crystal & system & theory & remark & ¹⁷O quadrupole coupling constant (C_Q) [MHz] \\
\hline
amorphous InGaZnO$_4$ & O atom (bonded to 2 In and 2 Ga at 1.87 to 2.45 Å), quenched sample no. 4, free of defects & r2SCAN with semicore states & such values missed their lab check; a learned potential made the glass; the sign means little, as η is near 1 & 2.37 \\